Simulation summary

formula; symmetry; theory; mean first-shell distance at the Ag site [angstrom]
CaAgO2; C2/m; GGA-PBEsol; 2.089
Cs2Ag3H5; C2/m, #12; r²SCAN; 2.290